Calculated properties

compound & symmetry & method & CBM effective mass [m_0] \\
\hline
Sc$_2$In$_2$Al$_3$N$_7$ & #8 & BEEF-vdW & 0.91 \\